Computed values

Task: estimate the DFT (r2SCAN) result for As in place of Si at the interface of TiN(001) on Si(001) (0.67×10¹⁴ per cm²) (remark: the reference site may not be converged; an idealized interface; this method failed its lab check).
Answer: segregation energy from bulk Si -1.36 eV